{"formula": "C3Si2Ti", "sg": "P3m1", "xc": "DFT-PBE", "effective mass of electrons [m_0]": 0.98}
{"formula": "MgO2Zn", "sg": "Cm", "case": "-2% equibiaxial strain in (001)", "xc": "DFT-PBEsol", "remark": "doubtful", "orientationally averaged effective hole mass (harmonic average) [m_0]": 0.916}
{"formula": "S3W", "sg": "P-421m", "xc": "rev-vdW-DF2", "remark": "doubtful: it includes the strain energy of another functional's geometry", "ΔE relative to P4/nmm [meV per atom]": -128.0}
{"formula": "HfPdSi2", "sg": "Pmma", "xc": "DFT-PBE", "volume [A^3/atom]": 16.3}
{"formula": "CuZnO2", "sg": "Pmma", "xc": "r2SCAN+rVV10", "DOS within ~0.2 eV of EF [states/eV per atom]": 0.375}
{"formula": "LiO2Ti", "sg": "P4/mmm", "xc": "vdW-DF", "incompressibility [GPa]": 173}
{"formula": "AsGa", "sg": "P63/mmc", "xc": "DFT (LDA)", "wavenumber of the lowest-lying optical phonon at the Brillouin zone centre (negative if imaginary) [1/cm]": -129.7}
{"formula": "high-temperature Ge3Ru2", "xc": "DFT (LDA)", "orientationally averaged effective hole mass (harmonic average) [m_0]": 0.270}
{"formula": "anatase HfO2", "xc": "PBE0@PBE", "calculated band-gap energy [eV]": 6.92, "lab value": "HfO2 (phase not stated): band gap 5.9 eV"}
{"formula": "Al3As2Sb", "sg": "Imm2", "case": "-1% equibiaxial strain in (001)", "xc": "DFT-PBEsol", "remark": "doubtful", "mean electronic dielectric constant ε∞": 10.53}
{"formula": "GeSi2", "sg": "I-4m2", "xc": "PET-OMat-S (machine-learned potential)", "wavenumber of the lowest-lying optical phonon at the Brillouin zone centre (negative if imaginary) [1/cm]": 102.7}
{"formula": "As2Ga5P3", "sg": "R3m", "xc": "PET-MAD-S 1.6 (machine-learned potential)", "remark": "without LO-TO splitting", "ω_max(Γ) [1/cm]": 374}